First-principles data

1. CuCmOS (space group P4/nmm, no. 129): r²SCAN in-plane electron effective mass m*ab 0.28 m₀, effective mass of electrons along the crystallographic c axis 0.43 m₀
2. Ca3P2 (space group C2/m): r2SCAN+rVV10 me* along b 1.0 m₀, electron m* at 4° relative to the a axis 1.5 m₀, effective electron mass at 4° to the ab-plane normal 5.7 m₀
3. α-Cs2CdI4 (space group P21/m): r2SCAN+rVV10 me* along b 0.37 m₀, electron effective mass at 17° from [101] 0.45 m₀, electron effective mass at 3° from [10−1] 0.68 m₀
4. HgGa2Se2S2 (space group C2): r2SCAN+rVV10 effective electron mass at 15° to the ab-plane normal 0.15 m₀, electron m* at 15° relative to the a axis 0.18 m₀, me* along b 0.26 m₀
5. Li4CuAl3O8 (space group R-3m, no. 166): r²SCAN in-plane electron effective mass m*ab 2.0 m₀, effective mass of electrons along the crystallographic c axis 26 m₀
6. Sr2Ca2Bi2S (space group I4/mmm): r2SCAN+rVV10 in-plane electron effective mass m*ab 0.22 m₀, effective mass of electrons along the crystallographic c axis 1.0 m₀
7. FrCeCdTe3 (space group Cmcm): r2SCAN+rVV10 me*[100] 11 m₀, effective mass of electrons along the crystallographic c axis 19 m₀
8. K4Cd2SnGe (space group Amm2, no. 38): r²SCAN me*[100] 0.28 m₀, me* along b 0.66 m₀, effective mass of electrons along the crystallographic c axis 1.8 m₀